Calculated properties

r2SCAN+rVV10 run on AgInMg2Te4 in I-42m finished: ΔEf = -0.67 eV atom⁻¹
HSE06 hybrid DFT run on lithium ditellurite in P21/c finished: calculated band gap = 4.50 eV
r2SCAN+rVV10 run on cadmium germanium phosphide chalcopyrite, (116) surface finished: surface energy = 0.92 J m-2
r2SCAN meta-GGA run on CaO3Zn2 in Immm finished: V/N = 11.5 Å^3/atom
r2SCAN+rVV10 run on In15S8Se16W in Cm finished: bulk modulus = 19 GPa
r2SCAN meta-GGA run on O48RuSi15Zn16 in P1 finished: net spin moment = 0.03 μ_B/atom
evGW0 from r2SCAN run on magnesium cyanamide in R-3m finished: smallest direct gap from eigenvalue self-consistent GW0 = 7.40 eV
HSE06 hybrid DFT run on BiO4Y in P2/c finished: calculated band gap = 2.15 eV
r2SCAN meta-GGA run on Mg8Zn3SnTe12 in P1 finished: electronic contribution to the dielectric constant from r2SCAN = 6.19
r2SCAN+rVV10 run on NASICON-type As3KO12Zr2 finished: V/N = 16.3 Å^3/atom
r2SCAN meta-GGA run on K2Nb5O9 in P4/mmm finished: net spin moment = 0.00 μ_B/atom
r2SCAN meta-GGA run on Ag4LiSb in Cmmm finished: V/N = 18.1 Å^3/atom
RPBE run on GeIrU in Pnma, (210) surface finished: energy of hydrogen adsorption with the revised Perdew–Burke–Ernzerhof (RPBE) functional = -0.42 eV, energy of adsorption of CO (GGA-RPBE) = -1.327 eV, ΔE_H* − ΔE_CO* from RPBE = 0.90 eV
r2SCAN meta-GGA run on CuSi31Y16 in Fmm2 finished: ΔEf = -0.58 eV atom⁻¹
r2SCAN meta-GGA run on BaPtGe2 in Cmcm finished: shear modulus G = 35 GPa, elastic modulus = 91 GPa
r2SCAN+rVV10 run on C3F13IrO3Sb2 in P-1 finished: shear modulus G = 7 GPa, elastic modulus = 17 GPa
r2SCAN meta-GGA run on Ca7LiSe16Sn4 in C2/m finished: calculated band gap = 0.00 eV
r2SCAN meta-GGA run on Ca3Si2P4 in P21/c finished: ρ_calc = 2.53 g/cm3, E_hull (compound itself excluded from the hull) = -67 meV per atom, E_coh = 4.28 eV atom⁻¹
r2SCAN meta-GGA run on AlCoFe6 in P4/mmm, (113) surface finished: surface energy = 2.48 J m-2
RPBE run on BiCsHg in P63/mmc, (11-24) surface finished: ionization potential = 3.25 eV
RPBE run on Gd3GaO6 in Cmc21, (110) surface finished: energy of hydrogen adsorption with the revised Perdew–Burke–Ernzerhof (RPBE) functional = 0.93 eV
r2SCAN meta-GGA run on Ca47NiO16Sn16 in Fmm2 finished: calculated band gap = 0.00 eV
r2SCAN meta-GGA run on Cu16Hg7ReS8Si8Te24 in Cm (remark: the magnetic order is undecided) finished: maximum local magnetic moment = 1.35 μB, magnetic polarization J = 0.00 T, abs(P(EF)) = 0.00 %, energy change from FM to the most stable non-FM ordering = -4 meV per magnetic atom
r2SCAN meta-GGA run on C3N4Zr8 in C2/m finished: V/N = 13.3 Å^3/atom
r2SCAN meta-GGA run on Fe16Hf6Si7 in Cm, no spin finished: ΔEf = -0.23 eV atom⁻¹
r2SCANh run on Ge15HfO48Sr16 in Fm-3m finished: ΔEf = -2.53 eV atom⁻¹
r2SCAN meta-GGA run on double perovskite barium indium tantalate finished: V/N = 14.3 Å^3/atom
r2SCAN meta-GGA run on MgZr2In3 in Cmmm finished: ΔEf = -0.40 eV atom⁻¹
r2SCAN meta-GGA run on AlGeSe in R-3m finished: electronic contribution to the dielectric constant from r2SCAN = 7.56
r2SCAN meta-GGA run on cadmium indium selenide in I-42m, neutral vacancy on the selenium sublattice (V_Se), Se-rich finished: E_f = 2.34 eV
r2SCAN meta-GGA run on La36Mo5O72S in P-1 finished: ρ_calc = 6.11 g/cm3, E_hull (compound itself excluded from the hull) = 50 meV per atom, E_coh = 6.69 eV atom⁻¹
r2SCAN meta-GGA run on LiNbO3-type lithium tantalate finished: ρ_calc = 7.46 g/cm3, E_coh = 6.53 eV atom⁻¹ [experimental value: density 7.45 g/cm³ (trigonal, single crystal, 298 K)]